[r²SCAN+rVV10] orthorhombic GeAsSe in Pnna, no. 52, Zn_i defect (remark: this charge state isn't settled): distance from the Zn atom to its nearest neighbour, Se (charge +2) = 2.42 Å, distance from the Zn atom to its nearest neighbour, Se (charge 0) = 2.45 Å, distance from the Zn atom to its nearest neighbour, As (charge -2) = 2.51 Å
[r²SCAN ΔSCF on r²SCAN+rVV10 geometries] amorphous SiO2 with 4.1 Si-CH3 per nm², C atom (in C5H10O2; bonded to 3 H and C; one of 3 alike) of reacted tBuCOOH (turned into C6H13O2 (with CH3 from the slab, on Si)), coverage 0.69 per nm² (remark: its lab check passed, but had no case like this; one small patch, and a learned potential made the glass; other products may be lower): core-level C 1s binding energy (from the vacuum level of the adsorbate-free surface, calibrated to one measured line) = 289.46 eV
[HSE06-D3(BJ)//r²SCAN+rVV10] OH-terminated amorphous Al2O3 (7.2 OH nm⁻²), reaction [C6H6N]* + MoO2Br2 → Br* + [C6H6N]MoO2Br at a full inhibitor layer of aniline (bound by aniline + OH* → C6H6N* + H2O; 4.5 per nm²), 1.11 nm² surface unit cell (remark: not checked against measurements; one patch of a glass that a learned potential made; the slab has a lower form): reaction energy (from the separated reactants to the separated products) = 0.32 eV
[r²SCAN on HSE06 geometries] beta-trisilicon tetranitride, H_i–v_N, net charge -1, electron spin 1/2, host N site with 3 bonds to Si averaging 1.74 Å, symmetry close to C1 (remark: this charge is never the stable one): net spin on all the H atoms = 0.08 electrons, net spin on all the N atoms = 0.27 electrons, net spin on all the Si atoms = 0.65 electrons